Ga5RhZr [P4/mmm, No. 123] was studied in r²SCAN, where its magnetization M equals 0.00 μ_B/atom.
Within GGA-PBEsol, Mn2RhPb [I-4m2] is found to have a magnetization M of 0.00 μ_B/atom.
Within r²SCAN, hexagonal TiB2 is found to have a magnetization M of 0.00 μ_B/atom.
Within r²SCAN, TaCo2Ni [R-3m] (remark: the magnetic order is undecided) is found to have a magnetization M of 0.24 μ_B/atom.
Within r²SCAN, InCu4Ca [F-43m, No. 216] is found to have a magnetization M of 0.00 μ_B/atom.
Within r²SCANh, zinc-blende CuI is found to have a magnetization M of 0.00 μ_B/atom.
Zr2Co2In [P4/mbm] was studied in r²SCAN, where its magnetization M equals 0.00 μ_B/atom.
MoW3V6 [P21/m, No. 11] was studied in r²SCAN, where its magnetization M equals 0.14 μ_B/atom.
Within r²SCAN, FeB-type TiSi is found to have a magnetization M of 0.00 μ_B/atom.
Sr(OH)2·H2O [Pmc21, No. 26] was studied in r²SCAN+rVV10, where its magnetization M equals 0.00 μ_B/atom.
AlLaH6 [R-3m, No. 166] was studied in r²SCAN, where its magnetization M equals 0.00 μ_B/atom.
IrCo8 [I4/mmm, No. 139] was studied in r²SCAN, where its magnetization M equals 1.78 μ_B/atom.